Simulation summary

When the wet chemical oxidation of the Ga-P bond in GaP (cluster model Ga(OH)$_2$(H$_2$O)-PH$_2$) by aqueous Cl$_2$ (reactants plus 3 explicit H2O, etchant conc. 1 M, multistep oxidative route) is calculated with PBE0-D3(BJ)/SMD//B3LYP-D4 (remark: this method missed its lab check; rough, as its top isn't a saddle; the metal has fewer neighbors than in many solids, so may react far more easily than its film; the metal may hold too few waters; ωB97M-V's barriers on metals are below measured ones), the ΔG‡ at 25 °C (maximum rise in G from the reactants or any prior minimum) is 9.3 kJ/mol and the log10 k (Eyring, per bond, k in s⁻¹, 25 °C, 1 M etchant) is 11.2. We ran ωB97M-V/C-PCM//B3LYP-D4 on Ge–Ge bond cleavage in GeH$_2$(GeH$_3$)-GeH$_3$ (Ge cluster model) by H2O, assisted by HF, in aqueous solution (extra explicit waters: 3, etchant: 1 M, mechanism: direct (no adduct), path: alternative to the lowest found) (remark: this method missed its lab check; rough, as a constrained structure stands in for a saddle; ωB97M-V's barriers for Ge and SiGe are far above those from measured etch rates) and found that its ΔG‡ at 25 °C (maximum rise in G from the reactants or any prior minimum) is 196.4 kJ/mol. When the aqueous reaction of water with the SiO$_2$ model cluster Si(OH)$_3$-OSiH$_3$ that breaks the Si–O bond (3 additional explicit water molecules, pure water, associative mechanism) is calculated with DLPNO-CCSD(T)/CBS//B3LYP-D4 plus ωB97M-V/SMD solvation (remark: this method missed its lab check), the ΔG‡ at 25 °C (maximum rise in G from the reactants or any prior minimum) is 95.3 kJ/mol and the decadic logarithm of the Eyring–Polanyi rate per bond in s⁻¹ at 25 °C in neat water is -3.9. When the aqueous cleavage of the Si-O bond of Si(OH)2F-OSi(OH)3 (a cluster model of SiO2) by OH⁻ (1 further explicit water, etchant at 1 mol/L, associative path) is calculated with DLPNO-CCSD(T)/CBS//B3LYP-D4 plus ωB97M-V/SMD solvation (remark: this method missed its lab check; with so few waters the separated reactants lie too high, so the etchant seems too reactive), the ΔG‡ at 25 °C (maximum rise in G from the reactants or any prior minimum) is 41.8 kJ/mol and the log10 k (Eyring, per bond, k in s⁻¹, 25 °C, 1 M etchant) is 5.5. We ran ωB97M-V/SMD//B3LYP-D4 on H$_2$F$_3$⁻-induced rupture of the Si–O linkage of Si(OH)$_3$-OH in aqueous medium (3 additional explicit water molecules, 1 M etchant, associative pathway, not the lowest path found) (remark: this method missed its lab check) and found that its ΔG‡ at 25 °C (maximum rise in G from the reactants or any prior minimum) is 48.5 kJ/mol. When the reaction in water in which peracetic acid oxidizes the Si–Si bond of Si(SiH$_3$)$_2$(OH)–SiH$_3$ (a molecular model of silicon) (reactants plus 3 explicit H2O, etchant conc. 1 M, multistep oxidative route) is calculated with PBE0-D3(BJ)/SMD//B3LYP-D4 (remark: this method missed its lab check), the ΔG‡ at 25 °C (maximum rise in G from the reactants or any prior minimum) is 85.9 kJ/mol and the log10 k (Eyring, per bond, k in s⁻¹, 25 °C, 1 M etchant) is -2.2. When the HF-aided breaking of the Si-Cl bond of SiCl$_3$-Cl by H2O under aqueous conditions (associative attack at 1 molar etchant, with 3 more water molecules included explicitly) is calculated with ωB97M-V/SMD//B3LYP-D4 (remark: this method missed its lab check), the ΔG‡ at 25 °C (maximum rise in G from the reactants or any prior minimum) is 57.5 kJ/mol and the log10 k (Eyring, per bond, k in s⁻¹, 25 °C, 1 M etchant) is 2.7. When the aqueous cleavage of the Si-Si bond of SiH2(OH)-SiH2CH3 (a cluster model of carbon-doped silicon) by F⁻ (3 further explicit waters, etchant at 1 mol/L, an alternative to the lowest path found, associative path) is calculated with ωB97M-V/SMD//B3LYP-D4 (remark: this method missed its lab check; rough, as a constrained structure stands in for a saddle), the ΔG‡ at 25 °C (maximum rise in G from the reactants or any prior minimum) is 88.8 kJ/mol. When the aqueous cleavage of the Si-N bond of Si(OH)3-NHSiH3 (a cluster model of silicon nitride) by OH⁻ (3 further explicit waters, etchant at 1 mol/L, associative path) is calculated with LC-ωPBE-D3(BJ)/SMD//B3LYP-D4 (remark: this method missed its lab check; ωB97M-V's Si-N barriers are far below those from measured etch rates), the ΔG‡ at 25 °C (maximum rise in G from the reactants or any prior minimum) is 55.4 kJ/mol and the log10 k (Eyring, per bond, k in s⁻¹, 25 °C, 1 M etchant) is 3.1. We ran ωB97M-V/SMD//B3LYP-D4 on the aqueous cleavage of the Si-N bond of SiH3-NHSiH3 (a cluster model of hydrogen-rich nitride or polysilazane) by HF2⁻ (3 further explicit waters, etchant at 1 mol/L, associative path) (remark: this method missed its lab check; ωB97M-V's Si-N barriers are far below those from measured etch rates) and found that its ΔG‡ at 25 °C (maximum rise in G from the reactants or any prior minimum) is 44.7 kJ/mol, its log10 k (Eyring, per bond, k in s⁻¹, 25 °C, 1 M etchant) is 5.0 and its log_10 of the per-bond second-order Eyring rate constant (M⁻¹ s⁻¹) at 25 °C in the dilute limit is 5.0. We ran ωB97M-V/SMD//B3LYP-D4 on the aqueous oxidation of the Si-H bond of SiH2(SiH3)-H (a cluster model of silicon) by HO2⁻ (3 further explicit waters, etchant at 1 mol/L, multistep oxidation) (remark: this method missed its lab check) and found that its ΔG‡ at 25 °C (maximum rise in G from the reactants or any prior minimum) is 84.6 kJ/mol, its log10 k (Eyring, per bond, k in s⁻¹, 25 °C, 1 M etchant) is -2.0 and its log_10 of the per-bond second-order Eyring rate constant (M⁻¹ s⁻¹) at 25 °C in the dilute limit is -2.0. When Ti-N scission by HF at an oxidized Ti nitride surface (aqueous, cluster model Ti(OH)$_3$-NH$_2$) (microsolvated by 3 extra waters, 1 mol/L etchant, metal binds the entering ligand first) is calculated with PBE0-D3(BJ)/SMD//B3LYP-D4 (remark: this method missed its lab check; the metal has fewer neighbors than in many solids, so may react far more easily than its film; the metal may hold too few waters; ωB97M-V's barriers on metals are below measured ones), the ΔG‡ at 25 °C (maximum rise in G from the reactants or any prior minimum) is 28.4 kJ/mol and the log10 k (Eyring, per bond, k in s⁻¹, 25 °C, 1 M etchant) is 7.8.